At the r2SCAN level, GaNi$_{4}$Y (P$\bar{6}$m2, no. 187) shows an imaginary part of the interband dielectric function at 0.5 eV of 110, an imaginary part of the interband dielectric function at 0.75 eV of 61, an imaginary part of the interband dielectric function at 1 eV of 46, an imaginary part of the interband dielectric function at 1.25 eV of 34, an imaginary part of the interband dielectric function at 1.5 eV of 31 and an imaginary part of the interband dielectric function at 2 eV of 19.
At the r2SCAN level, Sc$_{4}$CPSe$_{2}$ (P2/m, no. 10) shows an imaginary part of the interband dielectric function at 0.5 eV of 3.6, an imaginary part of the interband dielectric function at 0.75 eV of 2.3, an imaginary part of the interband dielectric function at 1 eV of 0.82, an imaginary part of the interband dielectric function at 1.25 eV of 0.78, an imaginary part of the interband dielectric function at 1.5 eV of 1.2 and an imaginary part of the interband dielectric function at 2 eV of 7.8.
According to r²SCAN shifted to the HSE06 gap, Zr2FeNiSb2 (I-42d) has a n$_{⊥c}$ (λ = 589 nm) of 5.82 and a refractive index n$_{c}$ at 589 nm of 6.08.
At the r2SCAN level, CaGaAl (Pnma) shows an enthalpy of formation of -0.48 eV atom⁻¹.
At the r²SCAN+rVV10 level, HfBa$_{4}$P$_{4}$ (P$\bar{4}$3n, no. 218) shows an enthalpy of formation of -1.33 eV atom⁻¹.
At the r2SCAN level, Rh$_{3}$Pu$_{2}$Si (R$\bar{3}$m, no. 166) shows a magnitude of the spin contribution to the plutonium magnetic moment in the presence of SOC of 4.22 μ_B.
At the r2SCAN level, In$_{2}$IrSc$_{3}$ (Cmmm, no. 65) shows a reflectance dip wavelength of 440 nm and a minimum reflectance of the dip of 47 %.
At the r2SCAN level, Ga$_{3}$RhYGe (I4mm, no. 107) shows a number of electrons in occupied 4p states per Ga atom of 2.0, a mean energy of the filled gallium 4p states measured from the Fermi level of -3.83 eV, a number of electrons in occupied 4s states per Ge atom of 1.3, a mean energy of the filled germanium 4s states measured from the Fermi level of -8.75 eV, a number of electrons in occupied 4p states per Ge atom of 2.8 and a mean energy of the filled germanium 4p states measured from the Fermi level of -3.25 eV.